Ni5Cu4 (I4/mmm) / MACE-MPA-0 (machine-learned potential) / G_H 68.86 GPa / VRH-averaged elastic modulus E 180.9 GPa / elastic stiffness c11 281.0 GPa / elastic stiffness c12 68.49 GPa / elastic stiffness c13 138.7 GPa / elastic stiffness c33 202.5 GPa
tantalum aluminum sulfide Ta4AlS8 (I-4m2) / r²SCAN+SOC / density of states N(E) averaged over approximately E_F ± 0.4 eV 0.391 states/eV per atom
intermetallic YZrZn2 (Fm-3m), (110) slab, d_slab = 9.6 Å / DFT-r2SCAN / work function Φ 3.70 eV
ordered Cd0.5Zn0.5SnAs2 (I-4) / DFT-r2SCAN (remark: doubtful: the gap is so narrow that the bands may be crossed or inverted) / theoretical energy gap 0.11 eV
lanthanum iron aluminum silicide La3FeAl3Si2 (P-62m), (10-10) slab, d_slab = 12.2 Å / DFT-r2SCAN / density of states N(E) averaged over approximately E_F ± 0.2 eV 0.324 states/eV per atom
strontium cobalt zinc phosphide SrCoZnP (P4/nmm), (101) slab, d_slab = 10.6 Å / DFT-PBEsol / density of states N(E) averaged over approximately E_F ± 0.2 eV 0.536 states/eV per atom / largest atomic spin magnetic moment 0.000 μB
cesium actinium sulfide CsAcS2 (R-3m), Cl dopant on a S site (Cl_S), 1 out of 14 / DFT-PBEsol (remark: doubtful) / substitution energy 0.17 eV
intermetallic PdCuIn4 (I422), Au dopant on a Pd site (Au_Pd), doped with 25% gold / r²SCAN+SOC / density of states N(E) averaged over approximately E_F ± 0.4 eV 0.365 states/eV per atom
Pb4SnSSe4 (I4/m) / MS-B86bl (remark: doubtful: it includes the strain energy of another functional's geometry) / E_form -0.43 eV atom⁻¹
Ni3CdO7 (R-3) / DFT-HSE06 / E_form -0.77 eV atom⁻¹
lanthanum ruthenium boride LaRu2B2, (010) slab, ~9 Å thick / DFT-PBEsol / cell parameter a 5.981 Å / unit-cell parameter b 5.981 Å / mean NN distance 2.199 Å / distance between the outermost atomic planes 7.521 Å
strontium manganese zirconium nitride SrMnZrN3 (P21/m), (110) slab, d_slab = 9.0 Å / DFT-PBEsol / mean NN distance 2.003 Å / film thickness (nucleus to nucleus) 8.702 Å / minimum interatomic distance 1.701 Å
CdS5TeZn5 (P3m1) / DFT-r2SCAN / cell parameter a 3.948 Å / c-axis length 19.48 Å
intermetallic Pt2NiGa (P4/mmm) / DFT-HSE06 / density of states N(E) averaged over approximately E_F ± 0.4 eV 0.618 states/eV per atom
ordered Mg0.25Cd0.75Se (P-43m), As dopant on a Se site (As_Se), 1 out of 16 / DFT-HSE06 / theoretical maximum gap around the Fermi energy 1.622 eV / theoretical energy gap between occupied and unoccupied states 0.000 eV
CsSiTe3 (Cc), neutral Te vacancy (site 4 of 6), 40-atom cell / DFT-PBEsol / theoretical maximum gap around the Fermi energy 0.923 eV / theoretical energy gap between occupied and unoccupied states 0.923 eV